According to PBEsol, cubic MgAuF3 [Pm-3m] has a density of states within about 0.4 eV of the Fermi level of 0.977 states/eV per atom.
At the PBEsol level, a neutral Zr vacancy in a sheet of ZrS2 (under -0.75% of biaxial strain in its plane, 36-atom cell) (remark: doubtful) shows a work function of 6.55 eV.
At the PBE+D3(BJ) level, an atomically thin sheet of β-hafnium nitride iodide (2 layers) shows a hole mass (harmonic mean over directions) of 0.450 m_e.
According to PBEsol, monoclinic FePdSn3Pb [C2] has a density of 9.991 g/cm³, a mean distance to the nearest neighbour of 2.802 Å, a lattice constant a of 5.619 Å, a lattice constant b of 9.182 Å, a lattice constant c of 5.442 Å and a β of the conventional cell of 120.8 °.
According to PBE, Sn3Si [Cm] has a volume of 32.2 Å³/atom.
At the PBEsol level, a neutral P monovacancy (VP) in hexagonal SrCuP [P63/mmc] (24-atom cell, from the pure elements) shows a formation energy of 3.68 eV.
At the PBE level, a neutral Ru antisite on the Mn site (RuMn) (next to 4 Mn and 4 Si) in inverse Heusler Mn2RuSi [F-43m] (32-atom cell, from the pure elements) (remark: doubtful) shows a formation energy of -0.22 eV.
At the PBEsol level, the (11-20) surface of CaIn2 [P63/mmc] (9.7 Å film) shows a mean distance to the nearest neighbour of 3.035 Å, a distance between the film's outermost nuclei of 7.780 Å and a shortest distance between two atoms of 2.917 Å.
According to PBEsol+D3, CsKS3 [Cmc21] (remark: doubtful) has a hole mass (harmonic mean over directions) of 2.370 m_e.
At the PBE level, diamond-cubic germanium shows a bulk modulus of 60 GPa. As measured, Ge (Fd-3m) has a bulk modulus of 75 GPa (diamond, single crystal, adiabatic).
According to PBE, a neutral Mg-on-Ti antisite in Mg2TiSiO6 [R3] (40-atom cell) has a net spin moment of the cell of 1.999 μB and a largest spin moment on one atom of 0.206 μB.
At the LDA level, neutral Cu in an interstitial position (Cu_i) in monoclinic In2GeSiO7 [Cm] (33-atom cell, from the pure elements) shows a formation energy of 3.00 eV.
At the HSE06@PBE level, wurtzite gallium phosphide(11-20) surface (5.7 Å film) shows an electron affinity of 4.36 eV. As measured, GaP (F-43m) has an electron affinity of 4 eV (300 K).
According to PBEsol, neutral Li in an interstitial position (Li_i) in tetragonal Ba3AlNbO7 [I4mm] (24-atom cell) has a largest shift of a host atom of 0.806 Å.
According to LDA, WCrS2Se2 [P3m1] (under -2% of biaxial strain in the (0001) plane) has a calculated widest gap near the Fermi level of 0.269 eV and a calculated gap between filled and empty levels of 0.269 eV.
At the PBE level, monoclinic Ga3Al3Sb3BiAs2 [Cm] (remark: doubtful: the gap is so narrow that the bands may be inverted) shows a hole mass (harmonic mean over directions) of 0.056 m_e.
At the PBEsol level, monoclinic ordered Sc0.5Al0.5N(010) surface [C2/m] (4.5 Å film) shows a calculated smallest direct gap of 0.483 eV.
According to PBE, a neutral H interstitial in tetragonal WSi2 [I4/mmm] (under -2.4% of biaxial strain in the (001) plane, 27-atom cell) has a largest shift of a host atom of 0.149 Å.
According to PBE, orthorhombic CoPtNi(100) surface [Imm2] (5.3 Å film) has a mean distance to the nearest neighbour of 2.462 Å, a distance between the film's outermost nuclei of 3.796 Å and a shortest distance between two atoms of 2.440 Å.
According to AM05, a neutral Pd antisite on the Zn site (PdZn) in orthorhombic PdZnAl4 [I222] (under -1.2% of biaxial strain in the (100) plane, 24-atom cell, from the pure elements) (remark: doubtful: it includes the strain energy of another functional's geometry) has a formation energy of -1.45 eV.
At the r2SCAN level, a neutral O self-interstitial (O_i) in rhombohedral MgNiO2 [R-3m] (28-atom cell) shows a net spin moment of the cell of 14 μB and a largest spin moment on one atom of 1.638 μB.
At the SevenNet-l3i5 (machine-learned potential) level, rhombohedral Ba2Zr7O16 [R-3] shows a formation energy of -3.28 eV/atom.
According to r2SCAN, orthorhombic Ta2TiC3(001) surface [Immm] (9.4 Å film) (remark: doubtful: it includes the strain energy of another functional's geometry) has a surface energy of 3.84 J/m2.
According to rigid-ion Morse (force field), monoclinic TiZr2SiO8 [C2/m] has an elastic Debye temperature of 747.4 K.